Compound & Space group & Theory & Result \\
\hline
C$_{15}$H$_{14}$INO & P2$_{1}$ & r2SCAN with spin–orbit coupling & valence spin splitting 5 meV; conduction spin splitting 4 meV \\
Cu$_{2}$La$_{2}$O$_{2}$TeSe & P4mm & r2SCAN with spin–orbit coupling & valence spin splitting 0.00 meV; conduction spin splitting 0.00 meV \\
TiLaCsS$_{4}$ & P2$_{1}$/m & r2SCAN+rVV10 & electrons per atom (filled shells, S 3p) 4.7; band centre from the valence band top (filled shells, S 3p) -1.50 eV \\
Na5AgCl6 & C2/m & HSE06 & theoretical band gap 4.85 eV \\